Computed values

crystal; case; theory; remark; ΔSBH for electrons (positive = increase in effective work function) [eV]
N replacing O in amorphous Al2O3 between tungsten (110) electrodes; 1.4 angstrom from the electrode's outer atomic plane at interface no. 1, bonding partners 1 Al and 3 W, 8.8×10¹³ per square centimetre; r2SCAN; "one site in one model; only its sign was checked against measurements"; 0.07
interstitial H in a stack of monoclinic HfO2(001) between TaN(001) electrodes; 3.3 Å inside the electrode from interface 1, 7.5×10¹³ per cm²; HSE06; "one site in one model; includes a wider rearrangement of the stack; only its sign was checked against measurements"; 0.00
interstitial O in a stack of orthorhombic Hf0.5Zr0.5O2 between W(001) electrodes with 6.0 more O per nm²; depth in electrode 3.0 Å (from interface 1), sheet density 7.5×10¹³ cm⁻²; r2SCAN; "one site in one model; includes a wider rearrangement of the stack; only its sign was checked against measurements"; -0.01
oxygen interstitial in a TiN(001)/amorphous HfO2/TiN(001) sandwich with 5.2 additional oxygen atoms per nm²; interface 1, 4.3 Å from the electrode's outermost plane, within the amorphous HfO2, 8.6×10¹³ per cm²; r2SCAN; "one site in one model; includes a wider rearrangement of the stack; another form of the defect shifts it differently; only its sign was checked against measurements"; 0.49
interstitial O in a stack of monoclinic HfO2(010) between Mo(110) electrodes with 5.6 more O per nm²; 1.3 Å from the electrode's outer plane at interface 1, 9.4×10¹³ per cm²; PBEsol; "one site in one model; only its sign was checked against measurements"; 0.04
interstitial O in a stack of amorphous HfO2 between W(110) electrodes with 6.2 more O per nm²; distance to the outermost electrode plane 1.3 Å, interface 1, sheet density 8.8×10¹³ cm⁻²; PBEsol; "one site in one model; includes a wider rearrangement of the stack; only its sign was checked against measurements"; -0.04
Si_Ti in TiN(111)/o-Hf0.5Zr0.5O2/TiN(111) (O excess of 5.6 nm⁻²); electrode plane in contact with the oxide, interface 1, first shell of 3 N + 3 O, defect coverage 6.3×10¹³ cm⁻²; HSE06; "one site in one model; run without spin; only its sign was checked against measurements"; -0.07
interstitial O in a stack of amorphous Al2O3 between Mo(110) electrodes with 6.2 more O per nm²; distance to the outermost electrode plane 1.4 Å, interface 1, sheet density 8.9×10¹³ cm⁻²; LAK; "one site in one model; the defect moves or rebonds away from this site; only its sign was checked against measurements"; 0.32
F_i in an Ru(0001)/a-HfO2/Ru(0001) stack; depth in electrode 2.7 Å (from interface 1), sheet density 10.5×10¹³ cm⁻²; HSE06; "one site in one model; run without spin; only its sign was checked against measurements"; 0.05
Ru on Al's site in a stack of amorphous Al2O3 between Ru(0001) electrodes; 2.0 Å from the electrode's outer plane at interface 1, at a site bonded to 3 O + 2 Ru, 10.5×10¹³ per cm²; r2SCAN; "one site in one model; only its sign was checked against measurements"; 0.45
H on O's site in a stack of amorphous HfO2 and amorphous SiO2 between TiN(001) electrodes with 1.7 more O per nm²; 2.1 Å from the electrode surface plane at interface 1 (a-HfO2), coordinated by 2 Hf + 1 Ti, 8.6×10¹³ cm⁻²; LAK; "one site in one model; only its sign was checked against measurements"; -0.13
H at O's lattice site in an m-HfO2(001) stack between Ti3AlC(001) electrodes; 1.6 angstrom from the electrode's outer atomic plane at interface no. 1, bonding partners 2 Hf and 1 Ti, 7.5×10¹³ per square centimetre; LAK; "one site in one model; only its sign was checked against measurements"; 0.12
Cl substituting for O in a TiN(001)/monoclinic ZrO2(010)/TiN(001) stack; 2.3 angstrom from the electrode's outer atomic plane at interface no. 1, bonding partners 1 Ti and 2 Zr, 9.2×10¹³ per square centimetre; LAK; "one site in one model; includes another atom's leaving its site; the oxide holds a little charge at the Fermi level; only its sign was checked against measurements"; 0.01
interstitial O in a stack of amorphous SiO2 between Mo(110) electrodes with 1.8 more O per nm²; 1.4 Å from the electrode's outer plane at interface 2, 8.9×10¹³ per cm²; HSE06; "one site in one model; includes a wider rearrangement of the stack; only its sign was checked against measurements"; 0.02
O interstitial in an electrode/dielectric/electrode stack of amorphous Ta2O5 between TiN(001); distance to the outermost electrode plane 1.9 Å, interface 1, sheet density 8.6×10¹³ cm⁻²; r2SCAN; "one site in one model; the defect moves or rebonds away from this site; another form of the defect shifts it differently; the oxide holds a little charge at the Fermi level; only its sign was checked against measurements"; 0.05
F interstitial in a stack of amorphous SiO2 between two TiN(001) electrodes with 1.7 more O per nm²; distance to the outermost electrode plane 2.0 Å, interface 1, sheet density 8.6×10¹³ cm⁻²; LAK; "one site in one model; only its sign was checked against measurements"; 0.28